Simulation summary

We ran r2SCAN+rVV10 on GaCl3 adsorbed on amorphous HfO2 surface with an OH density of 6.7 nm⁻² (1.19 nm² cell) (remark: includes a surface proton's move; one patch of a glass that a learned potential made) and found that its minimum interatomic distance between Ga of the adsorbed molecule and O of the substrate surface is 1.84 Å, its minimum interatomic distance between Cl of the adsorbed molecule and Hf of the substrate surface is 3.04 Å, its minimum interatomic distance between Cl of the adsorbed molecule and H of the substrate surface is 2.13 Å, its percentage elongation of the most stretched Ga-Cl bond of the adsorbate is 5 % and its Bader net charge of the adsorbate is -0.15 e.